According to RPBE//rev-vdW-DF2, the reaction HCN* → CH* + N* on Cu(111) (remark: the reactant is unbound in this method, so this means little) has an activation barrier from the adsorbed reactant of 2.62 eV.

At the r2SCAN-D4/SMD//B3LYP-D4 level, Ga-As bond oxidation in an aqueous medium with H2O2 as the oxidizing agent (GaAs represented by a Ga(OH)2(H2O)-AsH2 cluster) (1 further explicit water, etchant at 1 mol/L, multistep oxidation) (remark: this method missed its lab check; B3LYP-D4 and ωB97M-V disagree, so the saddle may be misplaced; the metal has fewer neighbors than in many solids, so may react far more easily than its film; the metal may hold too few waters; ωB97M-V's barriers on metals are below measured ones) shows a Gibbs energy barrier at 25 °C (largest rise from the reactants or any minimum reached first) of 64.6 kJ/mol and a log10 of the Eyring rate per bond in s⁻¹ (25 °C, 1 mol/L of etchant) of 1.5.

According to r2SCAN meta-GGA, gallium-vacancy-assisted migration of gallium-site iron in wurtzite GaN (path: the lowest for long-range travel within one plane, charge -3) (remark: a rival form or path lies close; the supercell may bias an open shell's anisotropy; not checked against measurements) has a lowest principal value of the saddle's elastic dipole less the ground state's orientation average (positive if it expands the crystal) of -12.0 eV, a middle principal value of the saddle's elastic dipole less the ground state's orientation average (positive if it expands the crystal) of -2.0 eV and a highest principal value of the saddle's elastic dipole less the ground state's orientation average (positive if it expands the crystal) of 3.7 eV.

At the GGA-PBEsol level, monoclinic P21/c HfO2 with 18.8% cation-site Sb doping and 4.69% of O sites vacant for charge compensation (0 GPa, Hf26Sb6O61 quasirandom supercell, single configuration) shows a mean static permittivity (at fixed strain) of 21.7, a lowest principal static permittivity (at fixed strain) of 18.2, a middle principal static permittivity (at fixed strain) of 21.7 and a highest principal static permittivity (at fixed strain) of 25.1.

According to PBEsol ΔSCF on r2SCAN+rVV10 geometries, a surface Rh atom (bonded to 9 Rh, and to In of the adsorbate; level with the adsorbate-free surface's top heavy atom; one of 3 alike) beside the adsorbed product of the step InMe3 → InMe2* + Me* on adsorbate-free Rh(111) (at a coverage of 1.01/nm²) (remark: its lab check passed, but had no case like this; the product may have lower forms) has a core-level Rh 3d5/2 binding energy (from the Fermi level, calibrated to one measured line) of 306.79 eV and a core-level Rh 3d5/2 binding-energy shift (relative to the substrate's own line) of -0.43 eV.

According to r2SCAN+rVV10, the reaction Ru(EtCp)2 → C14H17Ru* + H* (by C-H scission; Ru(EtCp)2 = bis(ethylcyclopentadienyl)ruthenium) at a full inhibitor layer of chlorotrimethylsilane (bound by SiMe3Cl → SiC3H8Cl* + ½ H2; 1.9 per nm²), less one molecule per cell, on bare Ru(0001) (1.57 nm² cell) (remark: not checked against measurements; an unconfirmed saddle; the inhibitors move aside, over an unknown barrier; the reference layer relaxed to a lower form) has a transition-state energy (relative to the separated reactants) of -1.22 eV, an activation barrier (from the adsorbed state) of 0.52 eV and a shift of the transition-state energy by the inhibitor (inhibited less uninhibited surface, each at its best site) of 1.07 eV.

According to RPBE//rev-vdW-DF2, MoO((CH3)3CN) adsorbed on Mo(111) (remark: the same calculation in rev-vdW-DF2 missed its lab check) has a formation energy (against Mo(s), CH4(g), NH3(g), H2O(g) and H2(g)) of 1.61 eV.

According to ωB97M-V/C-PCM//B3LYP-D4 with no outer waters and a literature proton hydration energy, the aqueous half-reaction [Mn(NH3)4(H2O)2]³⁺ + e⁻ ⇌ [Mn(NH3)4(H2O)2]²⁺ (remark: the same calculation in ωB97M-V/SMD missed its lab check) has a standard reduction potential vs SHE of 1.63 V.